| Crystal | Space group | Method | Result |
|---|---|---|---|
| CaMnIn5 | P4/mmm | r2SCAN | real part of the dielectric function at 633 nm -13; imaginary relative permittivity (2nk) at 633 nm 26 |
| VMnRh$_{2}$ | P4/mmm | r2SCAN | absorption cross section per unit volume of a small sphere in water from 400 to 700 nm 8.3 μm²/μm³; absorption cross section per unit volume of a small sphere in water from 700 to 1350 nm 3.6 μm²/μm³ |
| Ba$_{2}$In$_{6}$Sn$_{3}$ | P-62m | r2SCAN | Sn 5s orbital occupancy per atom 1.5; occupied Sn 5s band center relative to the Fermi level -7.18 eV; Sn 5p orbital occupancy per atom 3.0; occupied Sn 5p band center relative to the Fermi level -2.57 eV |
| K$_{2}$LiCu$_{3}$F$_{12}$ | C2 | r2SCAN | average electron effective mass 15.00 mₑ |
| MgPt$_{2}$Zn | Cmmm | r2SCAN | product of resistivity and electron mean free path along the least favourable axis 14.4 ×10⁻¹⁶ Ω m² |
| Sc6GeP2S3 | C2/m | r2SCAN | bulk modulus 97 GPa |
| Tl$_{3}$MnPu$_{2}$Se$_{6}$ | C2/m | r2SCAN+rVV10 | ω$_{p}$ 0.48 eV; v$_{F}$,rms 1.06 ×10⁵ m/s; product of electrical resistivity ρ and carrier mean free path λ 245 ×10⁻¹⁶ Ω m²; ω$_{p}$,min 0.32 eV; maximum plasma energy ħω_p 0.69 eV; ρλ along the most favorable axis 128 ×10⁻¹⁶ Ω m² |
| Ba$_{5}$RhBi$_{2}$ | Pbam | HSE06 | bandgap calculated with spin–orbit coupling (SOC) 0.00 eV |
| Ta$_{2}$W | Cmcm | r2SCAN | absorption cross section per unit volume of a small sphere in water from 400 to 700 nm 14 μm²/μm³; absorption cross section per unit volume of a small sphere in water from 700 to 1350 nm 5.4 μm²/μm³ |
| K$_{2}$LiGa$_{3}$F$_{12}$ | R-3m | r2SCAN | V$_{zz}$(K) 0.51 ×10²¹ V/m²; η of the EFG at K 0.00; size of the K NMR quadrupolar coupling C$_{Q}$ 0.738 MHz; maximum potassium nuclear quadrupole resonance (NQR) frequency 0.369 MHz; V$_{zz}$(Li) 0.049 ×10²¹ V/m²; η of the EFG at Li 0.00 |
| P$_{4}$S$_{6}$ | P2$_{1}$/m | r2SCAN+rVV10 shifted to the HSE06 gap | index of refraction at 589 nm for light polarized 22° from the c-axis 2.35; refractive index n at 22° from [100] (λ = 589 nm) 2.66; refractive index at 589 nm for light polarized along b 2.77 |
| LaRhC2 | Amm2 | r2SCAN | reflectance at a wavelength of 450 nm 40 %; reflectance at a wavelength of 550 nm 46 %; reflectance at a wavelength of 633 nm 47 %; reflectance at a wavelength of 650 nm 47 % |